Computed values

DD-r²SCAN predicts that substitutional palladium on the gallium site (Pd_Ga) in cubic GaAs (in its lowest form at each charge) (remark: the spin is unsure) has a charge-state transition level (+/0) referenced to the VBM of 0.10 eV, a pressure dependence of the (+1/0) level above E_V, d(E_T − E_V)/dP of 1 meV/GPa and a d(E_C − E_T)/dp, +1/0 level of 113 meV/GPa.
r²SCAN+rVV10//rev-vdW-DF2 predicts that HI* on I-precovered Mo(321), 5.4 I nm⁻² (1.11 nm² cell) (remark: the same calculation in rev-vdW-DF2 missed its lab check on clean surfaces) has an adsorbate binding energy (negative = attractive) of -0.30 eV.
HISS gives S added to a threefold-coordinated C atom (bonded to three Si) near the interface of SiO2 with the polar surfaces of 4H-SiC (0.9 Å into the 4H-SiC from interface 2, the C face, (000-1), of 4H-SiC against SiO2) (remark: one site in one model; the site was built around H, so may be tight; a lower structure may be missing; its depth differs with its charge; not checked against measurements) a binding energy E_b referenced to an isolated S atom, positive for a bound state, with the defect charge unchanged at +1 of 3.04 eV, a binding energy E_b referenced to an isolated S atom, positive for a bound state, with the defect charge unchanged at 0 of 2.31 eV, a binding energy relative to an isolated S atom (positive if bound) with the Fermi level at the 4H-SiC valence band maximum of 2.94 eV and an energy gain on capture of a neutral S atom from vacuum (Fermi level at the centre of the 4H-SiC gap, positive if exothermic) of 2.31 eV.
LAK gives C_i in a-HfO2/a-SiO2 between (001)-oriented TiN electrodes with an O excess of 1.7 nm⁻² (in the electrode's outer plane at interface 1 (with the amorphous HfO2), 8.6×10¹³ per cm²) (remark: one site in one model) a q_B(C), the net Bader charge of -0.90 e.
r²SCAN+rVV10 on rev-vdW-DF2 geometries gives an ordered monolayer of the thiol C6H5F9S (R-SH → RS* + ½ H2, R = 1H,1H,2H,2H-perfluorohexyl) on bare Rh(111) (2.68 molecules per nm², 1 per cell) (remark: this kind of calculation missed its lab check; such changes were mostly too negative) a Φ_coated − Φ_uncoated of -0.25 eV.
DFT (r2SCAN) gives an O vacancy with added H near the interface of SiO2 on Si(001) (0.5 Å into the amorphous SiO2 from interface 1) (remark: one site in one model; not checked against measurements) a H binding energy, E_F at the top of the Si valence band, reference interstitial H 2.3 Å into amorphous SiO2, positive when bound of 0.89 eV and an E_B for H relative to H_i 2.3 Å into a-SiO2 (E_F at Si midgap, E_B > 0 bound) of 0.75 eV.
r²SCAN on r²SCAN+rVV10 geometries predicts that 2H-WSe2 (P63/mmc) substitutionally doped with zirconium to 6.7×10²⁰ cm⁻³ (4.17% of the tungsten sites) (bulk layered crystal, periodic array of neutral dopants, at the undoped r2SCAN+rVV10 lattice, no spin-orbit coupling) (remark: the same calculation in HSE06 missed its lab check) has a conductivity effective mass of the undoped host with the same number of holes in the rigid-band model of 0.869 m₀ and an unscreened intraband plasma energy ħω_p of the dopant-free host with the Fermi level rigidly shifted to the same hole density of 1.46 eV.
HSE06 on r²SCAN geometries predicts that an In atom (bonded to 5 O; to 6 O without the defect; 2.75 Å from the defect) at an O vacancy holding two H (charge 0; as two H on metals; the missing O was bonded to 2 In and 2 Zn; nearest metals In at 2.1 Å, Zn at 2.2 Å, Zn at 2.4 Å, In at 2.8 Å and Zn at 3.0 Å) in a-In-Zn-O (cation ratio In:Zn = 1:2) (remark: such values missed their lab check, which had only other elements; a learned potential made the glass; includes a lasting rearrangement of the glass) has a ¹¹⁵In NMR quadrupolar coupling parameter C_Q of 195 MHz.
DFT-LDA gives wurtzite Al0.67Sc0.33N with Hf on 8.33% of the cation sites and C on 8.33% of the anion sites (stress-free, one quasi-random Al28Sc16Hf4C4N44 cell, uniform polarization reversal through the layered hexagonal structure) (remark: not checked against measurements) an energy barrier for polarization reversal of 34.4 meV per formula unit, a ΔE(reversed − initial), same dopant site occupancy of 13.3 meV per formula unit and a switched charge density along c divided by two (P_s) of 85.3 μC cm⁻².
optB88-vdW//rev-vdW-DF2 predicts that Al(MeC(NMe)2)I2 adsorbed on Al-terminated NiAl(100) (Me-amd: N,N'-dimethylacetamidinate) (remark: the same calculation in rev-vdW-DF2 missed its lab check; a bond is so stretched that an adsorbate may be little more than its pieces) has an adsorbate binding energy (negative = attractive) of -3.82 eV and a formation energy E_f with respect to solid aluminum and gaseous CH4, NH3, HI and H2 of -2.95 eV.
HISS + transition-state theory with a kT/h prefactor predicts that a dangling bond of O3≡Ge• type near the Ge(001)/GeO2 interface (3.7 Å into the amorphous GeO2 from interface 2, total charge 0, reaction: Ge-H + NH3 → Ge-NH2 + H2) (remark: one path at one site in one model; the bonds that change differ from those named; not checked against measurements) has a log₁₀ of the forward reaction rate (s⁻¹) including zero-point energy at 125 °C of -2.8 and a log₁₀ of the forward reaction rate (s⁻¹) including zero-point energy at 400 °C of 3.8.
ωB97X-D3(BJ) predicts that the product complex of the gas-phase ligand exchange Ni(tmeda)Cl2 + AlI3 → Ni(tmeda)ClI + AlClI2 (triplet; tmeda: tetramethylethylenediamine) has an entropy relative to the separated reactants at 298 K and 1 bar of -192.5 J/(mol K), a r_Cl–Al (extra reactant–reactant bond) of 2.19 Å, a bond order (Mayer) of the additional Cl···Al bonding interaction between the reactants of 0.87, a Hirshfeld fragment charge (first reactant) of 0.41 e and a fragment spin population of reactant 1 of 1.84.
PBEsol ΔSCF on r²SCAN geometries gives an O atom (bonded to 2 Zr at 2.17 to 2.28 Å, 1 Hf at 2.21 Å and 1 La at 2.54 Å; bonded to the added La; 4.0 Å into the orthorhombic Hf0.5Zr0.5O2 from the electrode's outer plane that the polarization points towards) at La on Hf's site (2.4 Å into the orthorhombic Hf0.5Zr0.5O2 from the electrode's outer plane that the polarization points towards) in a stack of orthorhombic Hf0.5Zr0.5O2 MIM structure with W(001) electrodes (remark: atoms' shifts narrowly missed their lab check; one small model of the interface; the oxide's binding energies are probably too high) an O 1s CEBE (zero at E_F, scale calibrated to one measured line) of 531.02 eV.
r²SCAN+rVV10 predicts that one Kr atom in a-ZrSiO4 (at one cell's lowest site, centred 2.41 Å from the nearest atom of the undisturbed glass, closest contact Kr to O 2.69 Å, at rest) (remark: a learned potential made the glass) has a krypton partial charge from Bader analysis of 0.01 e, a largest single-atom displacement of the glass network of 0.28 Å and a distortion energy of the glass matrix of 0.32 eV.
HSE06 on r²SCAN geometries gives a Zn atom (bonded to 3 O; 2.13 Å from the defect) at an O vacancy holding two H (charge +2; as one H on metal and a hydroxyl; the missing O was bonded to 4 Zn; nearest metals Zn at 1.8 Å, Zn at 1.9 Å, Zn at 2.1 Å, Zn at 2.4 Å and Zn at 3.4 Å) in a-Ga-Zn-O (cation ratio Ga:Zn = 1:2) (remark: such values missed their lab check; a learned potential made the glass) a ⁶⁷Zn NQCC (C_Q) of 47.1 MHz.
ωB97X-D3(BJ) predicts that gaseous MoH2(CH3)Cp(CO)2 has a dipole moment μ of 3.60 D.
harmonic transition-state theory on optB88-vdW//rev-vdW-DF2 gives the reaction RuO(PhEt)* → RuO* + PhEt* on Ru(10-11) (PhEt: ethylbenzene) (remark: the same calculation in rev-vdW-DF2 missed its lab check on barriers; an adsorbate's ring lies on the surface, and has nearly left its metal) a log10 of the rate constant of the forward reaction in s⁻¹ at 200 °C of 11.1, a log10 of the rate constant of the forward reaction in s⁻¹ at 300 °C of 11.4 and a log10 of the rate constant of the forward reaction in s⁻¹ at 400 °C of 11.6.
PBEsol ΔSCF on r²SCAN+rVV10 geometries gives a C atom (bonded to 3 H and In) of intact adsorbed InMe3 on clean, distorted cubic TaN(100) surface (coverage 0.65 per nm²) (remark: its lab check passed, but had no case like this; the thin slab distorts; the surface is metastable, as it has a lower form; the slab is probably too thin, so it may be 0.4 eV off; at best metastable, as a reacted form is lower) a BE(C 1s) relative to the Fermi edge with single-line experimental calibration of 284.37 eV.
DFT (r2SCAN) predicts that a Zn atom (bonded to 4 O; 3.81 Å from the defect) at an O vacancy holding one H (charge -1; as H on metal; the missing O was bonded to 2 Ga and 1 Zn; nearest metals Ga at 1.2 Å, Ga at 1.7 Å, Zn at 2.7 Å, Ga at 3.5 Å and Zn at 3.6 Å) in a-Ga-Zn-O (cation ratio Ga:Zn = 1:1) (remark: not checked against measurements; a learned potential made the glass; metals trap two of the electrons; without the cell's charged background, about 0.2 eV higher per unit of positive charge; with the core hole its sign may differ) has a ΔE_B(Zn 1s, initial state) with respect to the pristine-film Zn average of 0.10 eV and an initial-state zinc 1s core-electron binding energy minus that of the same atom without the defect of -0.11 eV.
r²SCAN+rVV10 on rev-vdW-DF2 geometries gives an ordered monolayer of the carboxylic acid C12H24O2 (R-COOH → RCOO* + ½ H2, R = undecyl) on pristine (111) facet of Ag (4.63 molecules per nm², 1 per cell) (remark: this kind of calculation missed its lab check; such changes were mostly too negative) a Φ_coated − Φ_uncoated of -0.44 eV.
hybrid DFT (HSE06) predicts that near-interfacial O_i defect in an a-HfO2/a-In2O3 stack (1.0 Å into the amorphous In2O3 from interface 1, bonded to 1 Hf + 2 In at charge +2, bonded to 2 Hf + 2 In at charge -2) (remark: one site in one model) has a net spin moment, q = +1 of 1 μ_B, a nearest-neighbour distance of the O atom (O–O), q = +1 of 1.308 Å, an intrinsic atomic orbital charge, O atom, q = +1 of -0.27 e and a peak single-atom spin from Hirshfeld population analysis, on O, in the +1 charge state of 0.57 μ_B.
r²SCAN+rVV10 on rescaled rev-vdW-DF2 geometries gives subsurface interstitial H under the Ni-terminated δ-Ni2Si(100) surface (axes b < a < c, the most weakly bound atom of an adsorbed layer of 9.6 H atoms/nm² (5 per cell), with the others left on the surface, most stable site 2.15 to 4.3 Å deep) (remark: the same calculation in rev-vdW-DF2 missed its lab check on pure metals; reference state: metastable, as a structure with two adatoms bonded lies lower) an energy referenced to hydrogen adsorbed on the surface of 1.15 eV.
r²SCAN+rVV10 gives one H2 molecule in a-HfAl2O5 (at one cell's lowest site, centred 2.3 Å from the nearest atom of the undisturbed glass, closest contact H to O 2.27 Å) (remark: not checked against measurements; a learned potential made the glass; for the intact gas, which may also react with the glass) an E(host + dissolved gas) − E(host) − E(free gas) of 0.24 eV and a ΔZPE of dissolution of 0.18 eV.
r²SCAN on HSE06 geometries gives substitutional zirconium on the aluminum site adjacent to substitutional zirconium on the aluminum site (Zr_Al–Zr_Al) in sapphire (Al2O3) (charge +1, spin 1/2, about D3 symmetry, nucleus: O with 2 Al at 1.86 Å and 2 Zr at 2.16 Å, 2.16 Å from the atom with the most spin, mean of 3 alike) an e²qQ/h for ¹⁷O of -2.91 MHz and a site spin magnetisation (Voronoi-cell integration) of 0.051 electrons.
r²SCAN + T-matrix and Boltzmann transport predicts that substitutional lanthanum on the silicon site (La_Si) in 4H-SiC (4H polytype, quasi-cubic (k) Si site, neutral, 1 unpaired electron, 1e20 defects/cm³, 300 K, relaxation-time approximation) (remark: this method missed its lab check; leaves out scattering by the defect's spin or reorientation) has a frequency below which phonons carry 50% of the heat of 6.1 THz and a phonon mean free path (MFP) at which cumulative κ reaches 50% of the total of 87 nm.
optB86b-vdW on r²SCAN geometries gives Pd_i diffusion in ZrSi2 [Cmcm, orthorhombic] (axes c < a < b) (remark: not checked against measurements) a barrier to migration parallel to the (010) plane of 2.41 eV, an upper bound on the migration barrier for three-dimensional diffusion of 4.77 eV and a solution energy at the highest saddle point, relative to bulk Pd of 2.38 eV.
HSE06-D3(BJ) gives the band of the C-H stretch of CH3 bonded to N (the 3rd highest in wavenumber of 6 such; one mode per cell) at the reacting site after the step Hf(NMe2)4 → Hf(NMe2)3* + NMe2* on pristine AlN(10-10) (0.9 nm² cell) (remark: the product may have lower forms) an average length of the stretching bonds of 1.091 Å.
HSE06 on r²SCAN geometries predicts that an In atom (bonded to 5 O; to 6 O without the defect; 2.53 Å from the defect) at an O vacancy (charge +2; the missing O was bonded to 3 In and 1 Ga; nearest metals In at 2.4 Å, In at 2.5 Å, Ga at 2.7 Å, In at 2.7 Å and Ga at 3.2 Å) in a-In-Ga-O (cation ratio In:Ga = 1:1) (remark: such values missed their lab check, which had only other elements; a learned potential made the glass; the structure isn't a minimum in HSE06) has a ¹¹⁵In NMR quadrupolar coupling parameter C_Q of 292 MHz.
ωB97X-D3(BJ) gives gaseous MoH2(EtCp)Cl a dipole moment μ of 3.87 D.
r²SCAN ΔSCF on r²SCAN+rVV10 geometries gives a surface O atom (bonded to 3 Y, and to Si of the adsorbate; 0.2 Å above the adsorbate-free surface's top heavy atom) beside reacted SiMe3Cl (split into C3H9Si (on O and Y) and Cl (on Y)) on clean (111) facet of bixbyite-structured Y2O3 (coverage 0.52 per nm²) (remark: its lab check passed, but had no case like this; other products may be lower) an O 1s BE (vs. E_vac of the adsorbate-free surface, one-point calibration to experiment) of 535.67 eV, a binding energy offset of the oxygen 1s photoemission peak from the substrate's own peak of 1.86 eV, an O 1s XPS shift due to initial-state effects, measured from the substrate's own peak of 1.09 eV and a final-state term of ΔE_B(O 1s) relative to the substrate peak of 0.77 eV.
hybrid DFT (HSE06) predicts that substitutional lanthanum on the hafnium site adjacent to substitutional silicon on the hafnium site (La_Hf–Si_Hf) in monoclinic HfO2 (charge 0, spin 1/2, about C1 symmetry, nucleus: O with 1 O at 2.10 Å and 3 Hf at 2.11 to 2.17 Å, with the most spin) (remark: a lower, rearranged state exists) has a spin-up minus spin-down p occupation in the atom's PAW sphere of 0.463 electrons.
HISS predicts that substitutional chromium on the zinc site (Cr_Zn) in sphalerite (ZnS) (net spin 3 μB at charge +1 and 4 μB at charge 0) (remark: such values missed their lab check) has an emission linewidth at 0 K for electron capture by the +1 charge state of 0.29 eV.